Simulation summary

formula & space group & case & method & theoretical VBM–CBM gap [eV] & measured \\
\hline
Mo$_4$WRu$_3$ & I4/mmm, no. 139 & - & HSE06 & 0.00 & - \\
A15 V3Ir & Pm-3n & +3% uniaxial strain along [001] & r²SCAN+SOC & 0.00 & unstrained V3Ir (A15, Pm-3n): band gap 0 eV (a metal, no gap) \\
MnCo2Al & Fm-3m & - & HSE06 & 0.00 & - \\
ZrGe$_3$Si$_2$N$_8$ & R$\bar{3}$m, no. 166 & - & HSE06 & 2.53 & - \\
Zn$_2$Y$_2$Cu$_2$As$_3$P & Cm, no. 8 & - & HISS & 0.72 & - \\
FeB$_2$ & P6$_3$/mmc, no. 194 & - & PBEsol+DMFT & 0.00 & - \\
LaCd2SnGe & I4mm & on the lattice of LaAg2SnGe & r²SCAN & 0.00 & - \\
InAl$_3$As$_4$ & I$\bar{4}$2m, no. 121 & at the lattice parameters of InAl$_3$P$_4$ & HSE06 & 2.01 & - \\